We ran LDA on Sc-doped wurtzite GaN with Sc on 4.17% of cation sites (stress-free, one quasi-random Ga46Sc2N48 cell, single domain) (remark: the same calculation in r2SCAN+rVV10 missed its lab check) and found that its piezoelectric coefficient d$_{33}$ is 3.3 pm/V, its piezoelectric coefficient d$_{31}$ is -1.7 pm/V, its piezoelectric coefficient d$_{15}$ is -3.5 pm/V and its d$_{33,f}$ with in-plane substrate clamping, along c is 2.33 pm/V.
We ran LDA on wz-Al$_{0.75}$Sc$_{0.25}$N:Zn,Zr with 4.17% Zn and 4.17% Zr as percentages of all cation sites (stress-free, one quasi-random Al32Sc12Zr2Zn2N48 cell, single domain) (remark: the same calculation in r2SCAN+rVV10 missed its lab check) and found that its piezoelectric coefficient d$_{33}$ is 25.0 pm/V, its piezoelectric coefficient d$_{31}$ is -9.1 pm/V, its piezoelectric coefficient d$_{15}$ is -3.3 pm/V and its d$_{33,f}$ with in-plane substrate clamping, along c is 12.81 pm/V.
We ran GGA-PBEsol on wurtzite AlN with Zn on 25% of the cation sites and Hf on 25% of the cation sites (stress-free, one quasi-random Al24Zn12Hf12N48 cell, single domain) (remark: the same calculation in r2SCAN+rVV10 missed its lab check) and found that its piezoelectric coefficient d$_{33}$ is 32.8 pm/V, its piezoelectric coefficient d$_{31}$ is -11.4 pm/V, its piezoelectric coefficient d$_{15}$ is -3.6 pm/V and its d$_{33,f}$ with in-plane substrate clamping, along c is 17.10 pm/V.
We ran LDA on wurtzite Al0.83Sc0.17N with compensating vacancies on 2.08% of the cation sites and compensating vacancies on 2.08% of the N sites (stress-free, one quasi-random Al39Sc8N47 cell, single domain) and found that its piezoelectric coefficient d$_{33}$ is 15.5 pm/V, its piezoelectric coefficient d$_{31}$ is -5.4 pm/V, its piezoelectric coefficient d$_{15}$ is -3.1 pm/V and its d$_{33,f}$ with in-plane substrate clamping, along c is 9.95 pm/V.
When B-doped wurtzite Ga$_{0.75}$Sc$_{0.25}$N with B on 4.17% of cation sites (stress-free, one quasi-random Ga34Sc12B2N48 cell, single domain) is calculated with r²SCAN (remark: the same calculation in r2SCAN+rVV10 missed its lab check), the piezoelectric coefficient d$_{33}$ is 7.8 pm/V, the piezoelectric coefficient d$_{31}$ is -3.1 pm/V, the piezoelectric coefficient d$_{15}$ is -2.5 pm/V and the d$_{33,f}$ with in-plane substrate clamping, along c is 5.04 pm/V.
We ran LDA on In-doped wurtzite Ga$_{0.75}$Sc$_{0.25}$N with In on 16.7% of cation sites (stress-free, one quasi-random Ga28Sc12In8N48 cell, single domain) (remark: the same calculation in r2SCAN+rVV10 missed its lab check) and found that its piezoelectric coefficient d$_{33}$ is 10.5 pm/V, its piezoelectric coefficient d$_{31}$ is -4.4 pm/V, its piezoelectric coefficient d$_{15}$ is -4.4 pm/V and its d$_{33,f}$ with in-plane substrate clamping, along c is 6.16 pm/V.
We ran r²SCAN+rVV10 on Sc-doped wurtzite AlN with Sc on 20.8% of cation sites (stress-free, one quasi-random Al38Sc10N48 cell, single domain) and found that its piezoelectric coefficient d$_{33}$ is 11.7 pm/V, its piezoelectric coefficient d$_{31}$ is -4.5 pm/V, its piezoelectric coefficient d$_{15}$ is -2.7 pm/V and its d$_{33,f}$ with in-plane substrate clamping, along c is 7.56 pm/V.
We ran GGA-PBEsol on nickel-doped HfO$_{2}$ in the polar Pca2_1 phase, Ni on 3.12% of cation sites with compensating V_O on 1.56% of O sites (stress-free, one quasi-random Hf31NiO63 cell, single domain, axis 1 the long one and 3 along the polarization as counted from fluorite) (remark: not checked against measurements) and found that its piezoelectric coefficient d$_{33}$ is -1.7 pm/V, its piezoelectric coefficient d$_{31}$ is -2.5 pm/V, its piezoelectric coefficient d$_{32}$ is -1.9 pm/V, its piezoelectric coefficient d$_{15}$ is -2.5 pm/V, its piezoelectric coefficient d$_{24}$ is 7.5 pm/V and its d$_{33,f}$ with in-plane substrate clamping, along c is -3.13 pm/V.
When antimony-doped Hf$_{0.5}$Zr$_{0.5}$O$_{2}$ in the polar Pca2_1 phase, Sb on 6.25% of cation sites with compensating V_O on 1.56% of O sites (stress-free, one quasi-random Hf15Zr15Sb2O63 cell, single domain, axis 1 the long one and 3 along the polarization as counted from fluorite) is calculated with r²SCAN+rVV10 (remark: not checked against measurements), the piezoelectric coefficient d$_{33}$ is -2.0 pm/V, the piezoelectric coefficient d$_{31}$ is -2.8 pm/V, the piezoelectric coefficient d$_{32}$ is -2.3 pm/V, the piezoelectric coefficient d$_{15}$ is -3.3 pm/V, the piezoelectric coefficient d$_{24}$ is 7.4 pm/V and the d$_{33,f}$ with in-plane substrate clamping, along c is -3.63 pm/V.
We ran HSE06 on Nd-doped wurtzite GaN with Nd on 16.7% of cation sites (stress-free, one quasi-random Ga40Nd8N48 cell, single domain) (remark: the same calculation in r2SCAN+rVV10 missed its lab check) and found that its piezoelectric coefficient d$_{33}$ is 5.6 pm/V, its piezoelectric coefficient d$_{31}$ is -2.8 pm/V, its piezoelectric coefficient d$_{15}$ is -5.0 pm/V and its d$_{33,f}$ with in-plane substrate clamping, along c is 3.59 pm/V.
When Dy-doped wurtzite AlN with Dy on 4.17% of cation sites (stress-free, one quasi-random Al46Dy2N48 cell, single domain) is calculated with HSE06 (remark: the same calculation in r2SCAN+rVV10 missed its lab check), the piezoelectric coefficient d$_{33}$ is 6.1 pm/V, the piezoelectric coefficient d$_{31}$ is -2.5 pm/V, the piezoelectric coefficient d$_{15}$ is -3.0 pm/V and the d$_{33,f}$ with in-plane substrate clamping, along c is 4.48 pm/V.
We ran GGA-PBEsol on wz-GaN:Mg,W with 25% Mg and 8.33% W as percentages of all cation sites (stress-free, one quasi-random Ga32Mg12W4N48 cell, single domain) (remark: the same calculation in r2SCAN+rVV10 missed its lab check) and found that its piezoelectric coefficient d$_{33}$ is 5.6 pm/V, its piezoelectric coefficient d$_{31}$ is -2.4 pm/V, its piezoelectric coefficient d$_{15}$ is -3.8 pm/V and its d$_{33,f}$ with in-plane substrate clamping, along c is 3.93 pm/V.
When polar orthorhombic (Pca21) HfO$_{2}$ with 6.25% Ce on the cation sites, the dopants filling adjacent cation planes in turn, normal to the b axis (stress-free, Hf30Ce2O64 cell, single domain, axis 1 the long one and 3 along the polarization as counted from fluorite) is calculated with LDA (remark: not checked against measurements), the piezoelectric coefficient d$_{33}$ is -3.3 pm/V, the piezoelectric coefficient d$_{31}$ is -1.2 pm/V, the piezoelectric coefficient d$_{32}$ is -1.8 pm/V, the piezoelectric coefficient d$_{15}$ is -1.3 pm/V, the piezoelectric coefficient d$_{24}$ is 7.6 pm/V and the d$_{33,f}$ with in-plane substrate clamping, along c is -4.33 pm/V.
We ran LDA on wz-GaN:Sr,Zr with 25% Sr and 25% Zr as percentages of all cation sites (stress-free, one quasi-random Ga24Sr12Zr12N48 cell, single domain) (remark: the same calculation in r2SCAN+rVV10 missed its lab check) and found that its piezoelectric coefficient d$_{33}$ is 20.8 pm/V, its piezoelectric coefficient d$_{31}$ is -7.8 pm/V, its piezoelectric coefficient d$_{15}$ is -7.6 pm/V and its d$_{33,f}$ with in-plane substrate clamping, along c is 11.87 pm/V.
When strontium-doped Hf$_{0.5}$Zr$_{0.5}$O$_{2}$ in the polar Pca2_1 phase, Sr on 6.25% of cation sites with compensating V_O on 3.12% of O sites (stress-free, one quasi-random Hf15Zr15Sr2O62 cell, single domain, axis 1 the long one and 3 along the polarization as counted from fluorite) is calculated with LDA (remark: not checked against measurements), the piezoelectric coefficient d$_{33}$ is -3.4 pm/V, the piezoelectric coefficient d$_{31}$ is 0.6 pm/V, the piezoelectric coefficient d$_{32}$ is -4.0 pm/V, the piezoelectric coefficient d$_{15}$ is -1.8 pm/V, the piezoelectric coefficient d$_{24}$ is 6.9 pm/V and the d$_{33,f}$ with in-plane substrate clamping, along c is -4.55 pm/V.
We ran r²SCAN+rVV10 on wurtzite Al$_{0.75}$Sc$_{0.25}$N with Si on 4.17% of the cation sites and C on 4.17% of the anion sites (stress-free, one quasi-random Al34Sc12Si2C2N46 cell, single domain) (remark: this method missed its lab check) and found that its piezoelectric coefficient d$_{33}$ is 16.2 pm/V, its piezoelectric coefficient d$_{31}$ is -5.8 pm/V, its piezoelectric coefficient d$_{15}$ is -2.3 pm/V and its d$_{33,f}$ with in-plane substrate clamping, along c is 9.97 pm/V.
We ran r²SCAN+rVV10 on Gd-doped wurtzite Al$_{0.67}$Sc$_{0.33}$N with Gd on 16.7% of cation sites (stress-free, one quasi-random Al24Sc16Gd8N48 cell, single domain) (remark: this method missed its lab check) and found that its piezoelectric coefficient d$_{33}$ is 33.3 pm/V, its piezoelectric coefficient d$_{31}$ is -12.8 pm/V, its piezoelectric coefficient d$_{15}$ is -3.1 pm/V and its d$_{33,f}$ with in-plane substrate clamping, along c is 15.04 pm/V.
When wurtzite AlN:Ge with 18.8% cation-site substitution and 6.25% of cation sites vacant for charge compensation (stress-free, one quasi-random Al36Ge9N48 cell, single domain) is calculated with r²SCAN (remark: the same calculation in r2SCAN+rVV10 missed its lab check), the piezoelectric coefficient d$_{33}$ is 5.4 pm/V, the piezoelectric coefficient d$_{31}$ is -2.3 pm/V, the piezoelectric coefficient d$_{15}$ is -2.7 pm/V and the d$_{33,f}$ with in-plane substrate clamping, along c is 4.15 pm/V.
When Lu-doped wurtzite Ga$_{0.75}$Sc$_{0.25}$N with Lu on 8.33% of cation sites (stress-free, one quasi-random Ga32Sc12Lu4N48 cell, single domain) is calculated with LDA (remark: the same calculation in r2SCAN+rVV10 missed its lab check), the piezoelectric coefficient d$_{33}$ is 15.8 pm/V, the piezoelectric coefficient d$_{31}$ is -6.0 pm/V, the piezoelectric coefficient d$_{15}$ is -3.7 pm/V and the d$_{33,f}$ with in-plane substrate clamping, along c is 8.92 pm/V.
When wz-GaN:Be,Ti with 4.17% Be and 4.17% Ti as percentages of all cation sites (stress-free, one quasi-random Ga44Be2Ti2N48 cell, single domain) is calculated with r²SCAN+rVV10 (remark: this method missed its lab check), the piezoelectric coefficient d$_{33}$ is 2.7 pm/V, the piezoelectric coefficient d$_{31}$ is -1.3 pm/V, the piezoelectric coefficient d$_{15}$ is -2.8 pm/V and the d$_{33,f}$ with in-plane substrate clamping, along c is 1.98 pm/V.
When wz-GaN:Mg,Hf with 25% Mg and 25% Hf as percentages of all cation sites (stress-free, one quasi-random Ga24Mg12Hf12N48 cell, single domain) is calculated with r²SCAN (remark: the same calculation in r2SCAN+rVV10 missed its lab check), the piezoelectric coefficient d$_{33}$ is 22.5 pm/V, the piezoelectric coefficient d$_{31}$ is -7.8 pm/V, the piezoelectric coefficient d$_{15}$ is -3.0 pm/V and the d$_{33,f}$ with in-plane substrate clamping, along c is 12.84 pm/V.
When wurtzite AlN with Sc on 33.3% of the cation sites, with the dopants filling adjacent basal planes in turn (stress-free, Al32Sc16N48 cell, single domain) is calculated with r²SCAN+rVV10, the piezoelectric coefficient d$_{33}$ is 9.6 pm/V, the piezoelectric coefficient d$_{31}$ is -4.0 pm/V, the piezoelectric coefficient d$_{15}$ is -5.6 pm/V and the d$_{33,f}$ with in-plane substrate clamping, along c is 5.95 pm/V.
We ran GGA-PBEsol on wurtzite GaN with B on 2.08% of the cation sites (stress-free, one quasi-random Ga47BN48 cell, single domain) (remark: the same calculation in r2SCAN+rVV10 missed its lab check) and found that its piezoelectric coefficient d$_{33}$ is 2.6 pm/V, its piezoelectric coefficient d$_{31}$ is -1.4 pm/V, its piezoelectric coefficient d$_{15}$ is -3.0 pm/V and its d$_{33,f}$ with in-plane substrate clamping, along c is 1.89 pm/V.
When polar orthorhombic (Pca21) ZrO2 with N on 1.56% of the anion sites and F on 1.56% of the anion sites (stress-free, Zr32O62NF cell, single domain, axis 1 the long one and 3 along the polarization as counted from fluorite) is calculated with LDA (remark: not checked against measurements), the piezoelectric coefficient d$_{33}$ is -3.0 pm/V, the piezoelectric coefficient d$_{31}$ is -0.7 pm/V, the piezoelectric coefficient d$_{32}$ is -2.8 pm/V, the piezoelectric coefficient d$_{15}$ is -2.0 pm/V, the piezoelectric coefficient d$_{24}$ is 8.7 pm/V and the d$_{33,f}$ with in-plane substrate clamping, along c is -4.23 pm/V.
When Ti-doped polar orthorhombic HfO$_{2}$ (Pca2₁) with Ti on 12.5% of cation sites (stress-free, one quasi-random Hf28Ti4O64 cell, single domain, axis 1 the long one and 3 along the polarization as counted from fluorite) is calculated with LDA (remark: not checked against measurements; functionals disagree widely), the piezoelectric coefficient d$_{33}$ is -2.3 pm/V and the d$_{33,f}$ with in-plane substrate clamping, along c is -3.99 pm/V.
We ran r²SCAN+rVV10 on phosphorus-substituted AlN in the wurtzite structure at an anion-site concentration of 8.33% (stress-free, Al48P4N44 cell, single domain) (remark: this method missed its lab check) and found that its piezoelectric coefficient d$_{33}$ is 5.4 pm/V, its piezoelectric coefficient d$_{31}$ is -2.1 pm/V, its piezoelectric coefficient d$_{15}$ is -2.6 pm/V and its d$_{33,f}$ with in-plane substrate clamping, along c is 4.27 pm/V.
We ran r²SCAN+rVV10 on N-substituted o-HfO$_{2}$ (Pca2₁, polar) with N on 9.38% of anion sites and compensating vacancies on 4.69% of O sites (stress-free, Hf32O55N6 cell, single domain, axis 1 the long one and 3 along the polarization as counted from fluorite) (remark: not checked against measurements) and found that its piezoelectric coefficient d$_{33}$ is 0.5 pm/V, its piezoelectric coefficient d$_{31}$ is -1.0 pm/V, its piezoelectric coefficient d$_{32}$ is -1.9 pm/V, its piezoelectric coefficient d$_{15}$ is 0.4 pm/V, its piezoelectric coefficient d$_{24}$ is 9.3 pm/V and its d$_{33,f}$ with in-plane substrate clamping, along c is -0.40 pm/V.
When the polar Pca2₁ phase of ZrO$_{2}$ with 6.25 cat.% Nb and N on 3.12% of anion sites (stress-free, one quasi-random Zr30Nb2O62N2 cell, single domain, axis 1 the long one and 3 along the polarization as counted from fluorite) is calculated with GGA-PBEsol (remark: not checked against measurements), the piezoelectric coefficient d$_{33}$ is -2.1 pm/V, the piezoelectric coefficient d$_{31}$ is -3.3 pm/V, the piezoelectric coefficient d$_{32}$ is -3.4 pm/V, the piezoelectric coefficient d$_{15}$ is -4.2 pm/V, the piezoelectric coefficient d$_{24}$ is 10.7 pm/V and the d$_{33,f}$ with in-plane substrate clamping, along c is -4.22 pm/V.
We ran r²SCAN+rVV10 on wurtzite GaN with Y on 8.33% of the cation sites (stress-free, one quasi-random Ga44Y4N48 cell, single domain) (remark: this method missed its lab check) and found that its piezoelectric coefficient d$_{33}$ is 4.9 pm/V, its piezoelectric coefficient d$_{31}$ is -2.3 pm/V, its piezoelectric coefficient d$_{15}$ is -3.8 pm/V and its d$_{33,f}$ with in-plane substrate clamping, along c is 3.39 pm/V.
We ran HSE06 on wz-GaN:Mg,Zr with 4.17% Mg and 4.17% Zr as percentages of all cation sites (stress-free, one quasi-random Ga44Mg2Zr2N48 cell, single domain) (remark: the same calculation in r2SCAN+rVV10 missed its lab check) and found that its piezoelectric coefficient d$_{33}$ is 3.6 pm/V, its piezoelectric coefficient d$_{31}$ is -1.7 pm/V, its piezoelectric coefficient d$_{15}$ is -3.1 pm/V and its d$_{33,f}$ with in-plane substrate clamping, along c is 2.62 pm/V.
We ran r²SCAN on polar orthorhombic (Pca2_1) HfO$_{2}$, Si on 6.25% of cation sites, uncompensated O vacancies on 3.12% of O sites (stress-free, one quasi-random Hf30Si2O62 cell, single domain, axis 1 the long one and 3 along the polarization as counted from fluorite) (remark: not checked against measurements) and found that its piezoelectric coefficient d$_{33}$ is -3.1 pm/V, its piezoelectric coefficient d$_{31}$ is -3.4 pm/V, its piezoelectric coefficient d$_{32}$ is -0.1 pm/V, its piezoelectric coefficient d$_{15}$ is -4.1 pm/V, its piezoelectric coefficient d$_{24}$ is 10.6 pm/V and its d$_{33,f}$ with in-plane substrate clamping, along c is -4.02 pm/V.
We ran r²SCAN+rVV10 on wz-GaN:Zn,Zr with 4.17% Zn and 4.17% Zr as percentages of all cation sites (stress-free, one quasi-random Ga44Zn2Zr2N48 cell, single domain) (remark: this method missed its lab check) and found that its piezoelectric coefficient d$_{33}$ is 3.4 pm/V, its piezoelectric coefficient d$_{31}$ is -1.7 pm/V, its piezoelectric coefficient d$_{15}$ is -3.4 pm/V and its d$_{33,f}$ with in-plane substrate clamping, along c is 2.47 pm/V.